Task: estimate the HSE06 result for Rh on Al's site in InAlP2 (space group P-4m2).
Answer: nearest-neighbor Rh-P distance (charge state +2) 2.27 Å, off-centre displacement of the Rh atom at charge +2 0.00 Å, nearest-neighbor Rh-P distance (charge state +1) 2.30 Å, off-centre displacement of the Rh atom at charge +1 0.12 Å, nearest-neighbor Rh-P distance (charge state 0) 2.30 Å and off-centre displacement of the Rh atom at charge 0 0.30 Å

Task: estimate the rev-vdW-DF2 result for substitutional Ru_Al at the coincidence boundary between Al$_3$Sc (111) and two graphene sheets (solute coverage of one atom per 0.87 nm², surface unit cells matched 3:16, relative rotation 30°, 1.8% and 1.8% strain on graphene) (remark: not checked against measurements; an idealized interface, with no sites tried inside the graphene; a lower, rearranged form isn't counted).
Answer: solute segregation energy to the energetically preferred site from a substitutional site in bulk Al$_3$Sc (negative if bound) 0.44 eV

Task: estimate the r2SCAN+rVV10 result for layered hexagonal (held flat) AlN with Ca on 16.7% of the cation sites and Ti on 16.7% of the cation sites (clamped to the wurtzite phase's (0001) plane at +3% biaxial strain, one quasi-random Al32Ca8Ti8N48 cell).
Answer: effective coordination number of aluminum 4.0, average length of bonds to Al 1.919 Å, effective coordination number of calcium 4.8, average length of bonds to Ca 2.221 Å, effective coordination number of titanium 4.2 and average length of bonds to Ti 1.956 Å

Q: What does r2SCAN give for extra O atom at an interstitial site near the amorphous Al$_2$O$_3$/amorphous InGaZn$_4$O$_7$ interface (depth of 5.1 Å in amorphous Al$_2$O$_3$ from interface 1, 3 Al neighbor(s) in charge state 0, 3 Al neighbor(s) in charge state -2) (remark: one site in one model; the defect moves or rebonds away from this site; not converged with the cell's size; the same calculation in HSE06 missed its lab check)?
A: The spacing of the (q/q−1) and (q+1/q) charge transition levels, U_eff = ε(q/q−1) − ε(q+1/q), at q = -1 is 0.53 eV.

Q: What does harmonic transition-state theory on optB88-vdW//rev-vdW-DF2 give for the reaction Rh(acac)(cod)* + O* → Rh(CH3C(O)CHC(CH2)O)(cod)* + OH* on Rh(111) precovered with 7.6 O per nm² (1.57 nm² cell, acac: acetylacetonate, cod: 1,5-cyclooctadiene) (remark: the same calculation in rev-vdW-DF2 missed its lab check on clean surfaces' barriers; the layer rearranges into a higher form than its reference, and a lower one may exist; the layer has a lower arrangement that the search missed; the search may have missed a lower arrangement of the layer; may be too fast, as any rise to the separated fragments isn't counted)?
A: The log10 of the forward rate constant in s⁻¹ at 200 °C, per site at unit coverages is -1.1, the log10 of the forward rate constant in s⁻¹ at 300 °C, per site at unit coverages is 1.3 and the log10 of the forward rate constant in s⁻¹ at 400 °C, per site at unit coverages is 3.0.

Task: estimate the optB88-vdW//rev-vdW-DF2 result for the formation of NiCl* and Cl* from NiCl$_2$* on the Ni/Si-terminated NiSi(111) slab at an initial coverage of 2.6 Si* per nm² (lateral cell area: 1.16 nm²) (remark: this method puts whole depositions too far uphill; it may split as it lands).
Answer: reaction energy with each species adsorbed separately -0.58 eV

Q: What does harmonic transition-state theory on RPBE//rev-vdW-DF2 give for CH$_3$CH$_2$OH* → CH$_3$CHOH* + H* on Ru(0001) precovered with 1.3 dmbd nm⁻² (1.59 nm² cell, dmbd: 2,3-dimethylbutadiene) (remark: any barrier to entering the layer is left out)?
A: The log10(reaction probability per collision from the gas) at 300 °C, site blocking by the layer ignored is -12.3.

Q: What does r2SCAN give for yttrium diffusing by the vacancy mechanism in hexagonal Hf (space group P6$_3$/mmc, hexagonal) (substitutional on the Hf site, paired with V_Hf) (remark: this method missed its lab check on differences between solutes)?
A: The activation energy for diffusion including vacancy formation, thermal equilibrium vacancies is 3.41 eV and the activation energy for diffusion with a frozen-in vacancy concentration is 0.89 eV.

Q: What does r2SCAN give for the Mg$_\text{Zr}$–Ta$_\text{Zr}$ pair in monoclinic ZrO$_2$ (space group P2$_1$/c, monoclinic) (ground-state structure at each charge state q) (remark: not checked against measurements)?
A: The minimum eigenvalue of the elastic dipole tensor P(q = -1), electron chemical potential at the VBM (positive for a defect that expands the host) is -9.7 eV, the median eigenvalue of P$_{ij}$ for q = -1 and E$_F$ = E$_v$ (positive = lattice expansion) is -3.7 eV and the elastic dipole tensor, max. principal value (q = -1, E$_F$ at VBM, > 0 for expansion) is -2.5 eV.

Q: What does PBEsol give for the step running along the [010] direction on the (100) facet of cubic Pt (space group Fm$\bar{3}$m, cubic) (vicinal model: unreconstructed (501), single-height steps, terrace width = 9.8 Å)?
A: The E$_{step}$(unrelaxed) − E$_{step}$(relaxed) per step period is 296 meV, the number of missing neighbors within 3.32 Å per step period, in excess of those of the terraces is 2, the periodicity L along the step direction is 3.92 Å and the height of the surface step is 1.96 Å.

Q: What does r2SCAN give for an In atom (bonded to 6 O; to 5 O without the defect; 3.51 Å from the defect) at an O vacancy holding one H (charge +1; as H on metal; the missing O was bonded to 3 In; nearest metals In at 2.1 Å, In at 2.2 Å, In at 2.3 Å, In at 3.1 Å and In at 3.2 Å) in am-In$_2$O$_3$ (remark: such values missed their lab check, which had only other elements; a learned potential made the glass)?
A: The indium-115 quadrupolar coupling C_Q is 286 MHz and the η$_Q$ is 0.38.

Q: What does HSE06 give for the Mg$_\text{Hf}$–Si$_\text{Hf}$ pair in ferroelectric orthorhombic HfO$_2$ (charge -1, spin 1/2, about C1 symmetry, nucleus: O with 1 Mg at 2.03 Å and 2 Hf at 2.04 to 2.11 Å, 2.98 Å from the atom with the most spin) (remark: this charge is never the stable one; the electron may be partly the host's own)?
A: The principal component of A(¹⁷O) with the smallest absolute value is -1.30 MHz, the intermediate-magnitude principal value of the ¹⁷O hyperfine tensor is -1.36 MHz, the principal component of A(¹⁷O) with the largest absolute value is -11.3 MHz and the core correction A$_{1c}$ to the ¹⁷O Fermi-contact hyperfine coupling is 2.59 MHz.

Task: estimate the HSE06 ΔSCF on r2SCAN+rVV10 geometries result for an N atom (bonded to 2 C and Hf) of intact adsorbed HfCp(NMe2)3 on clean Cu$_2$O(111) (surface concentration Γ = 0.81 nm⁻²) (remark: its lab check passed, but had no case like this; another termination may be more stable; the surface is metastable, as it has a lower form; partly dissociated, with a bond stretched by over 18%).
Answer: BE(N 1s) relative to E$_{vac}$ of the surface prior to adsorption (single-line experimental calibration) 402.98 eV

Q: What does r2SCAN+rVV10 give for a surface Ga atom (bonded to 3 As, and to Cl of the adsorbate; 0.5 Å below the adsorbate-free surface's top heavy atom) beside intact adsorbed ZrCl4 on clean GaAs(110) (surface concentration Γ = 0.74 nm⁻²)?
A: The shortest Ga–As bond length is 2.43 Å, the longest Ga–As bond length is 2.44 Å and the surface–adsorbate Ga–Cl bond length is 2.58 Å.

Q: What does PBEsol give for the band of the Al-Cl stretch of Cl bonded to Al and Mo (the higher in wavenumber of 2 such; 2 modes per cell) at the reacting site after the step MoCl4* → MoCl3* + Cl* (earlier: MoCl5 dissociates at its bond to Cl) on bare Al(111) (1.1 nm² cell) (remark: not checked against measurements; the product may have lower forms)?
A: The per-cell infrared absorption intensity for light polarized normal to the surface is 19 km/mol.

Task: estimate the r2SCAN result for the point defect Au$_\text{i}$ in cubic BN (remark: the guest may have taken a host atom's site; this charge state isn't settled).
Answer: nearest-neighbor Au-N distance (charge state +3) 1.93 Å

Task: estimate the r2SCAN+rVV10 result for the etch step (*Ge)GeBr3 + Br2(g) → *GeBr + GeBr4(g) (Br2 breaking the last Ge-Ge back bond) on H-terminated Ge(111) (one H per surface Ge atom) (1.25 nm² slab model).
Answer: d(Ge–Br) of the new bond in the product 2.35 Å

Q: What does B3LYP-D4/C-PCM give for the second transition state in the aqueous cleavage of the Si-H bond of Si(SiH3)(OH)2-H (a cluster model of silicon) by HF with H3O⁺ (3 further explicit waters, etchant at 1 mol/L, its parts already together, associative path; at this point: Si-H breaks and 2 H transfers)?
A: The silicon–hydrogen separation along the bond to the leaving group is 1.734 Å and the abs(ν$_{imag}$) is 894 cm-1.

Task: estimate the r2SCAN+rVV10 result for Ca/Hf co-doped zinc-blende Al$_{0.75}$Sc$_{0.25}$N (4.17% Ca and 4.17% Hf, as fractions of cation sites) (0 GPa, Al$_{32}$Sc$_{12}$Hf$_2$Ca$_2$N$_{48}$ quasirandom supercell, single configuration).
Answer: average Bader charge of Al 2.48 e, average Bader charge of Sc 1.86 e, average Bader charge of Ca 1.41 e, average Bader charge of Hf 2.31 e and average Bader charge of N -2.27 e

Q: What does HSE06 give for Re on Ga's site in wurtzite GaN (space group P63mc) (charge +3, spin 1/2, about Cs symmetry, nucleus: Ga with 4 N at 1.91 to 2.05 Å, 3.28 Å from the atom with the most spin, mean of 4 alike)?
A: The ⁶⁹Ga quadrupole coupling constant is 39.7 MHz, the quadrupolar asymmetry parameter η$_Q$ is 0.18, the Voronoi atomic spin population ρ is 0.011 electrons, the s-projected spin magnetization within the atom's PAW sphere is 0.003 electrons, the PAW-sphere p spin population of the atom is 0.009 electrons and the integrated d spin density inside the atomic PAW sphere is 0.001 electrons.

Q: What does PBEsol give for randomly placed V atoms on Al sites in NiAl (space group Pm-3m) (2.8 per 100 lattice sites, or 6% of the Al sites, begun with parallel moments)?
A: The density of states at the Fermi level is 0.44 states/(eV atom).

Q: What does r2SCAN+rVV10//rev-vdW-DF2 give for AlH3(N(CH3)3) adsorbed on Al/Sc-terminated Al3Sc(111) precovered with 2.5 acac per nm² (2.03 nm² cell, acac: acetylacetonate) (remark: the same calculation in rev-vdW-DF2 missed its lab check on clean surfaces; it may split as it lands)?
A: The adsorption energy, with more negative values meaning stronger binding is -0.89 eV.

Q: What does HSE06 ΔSCF on r2SCAN geometries give for an In atom (neighbours O at 2.14, 2.14, 2.15, 2.20, 2.29 and 2.31 Å; nearest metal Zn at 2.98 Å; 2.65 Å from the defect) at interstitial H (charge +1; as a hydroxyl; nearest metals Zn at 2.4 Å, In at 2.5 Å, In at 2.6 Å, In at 2.7 Å and Zn at 2.8 Å) in amorphous In-Zn oxide (In:Zn = 2:1) (remark: not checked against measurements; a learned potential made the glass; without the cell's charged background, about 0.2 eV higher per unit of positive charge)?
A: The In 3d core-level binding energy shift relative to the In average in the defect-free film is 0.11 eV.

Task: estimate the r2SCAN+rVV10 result for the •Ga≡As3 defect near the Al$_2$O$_3$/In$_{0.5}$Ga$_{0.5}$As(110) interface (1.2 Å into the In0.5Ga0.5As from interface 1, the upper (110) face of In0.5Ga0.5As against Al2O3, total charge 0, reaction: Ga-H + H′2 → Ga-H′ + HH′) (remark: one path at one site in one model; not checked against measurements).
Answer: E$_{rel}$ of the initial state (ref. charge-neutral passivated site alone and free H$_2$) 0.48 eV, relative energy of the transition structure (zero: neutral passivated defect alone + gaseous H$_2$) 1.20 eV and FS energy vs. lone neutral passivated center and H$_2$(g) 0.00 eV